Crystal  Functional  Minimum adsorbate–surface Hf–Si distance [Å]  d_min(Hf_ads-Hf_surf) [Å]  Minimum adsorbate–surface N–Hf distance [Å]  Largest Hf-C bond length inside the adsorbate [Å]  Largest Hf-N bond length inside the adsorbate [Å]  C–N bond length in the adsorbate [Å]
Hf(CH3NCH2)(N(CH3)2) adsorbed on Si-terminated HfSi(210) (axes b < c < a)  rev-vdW-DF2  2.58  3.18  2.23  2.68  2.23  1.47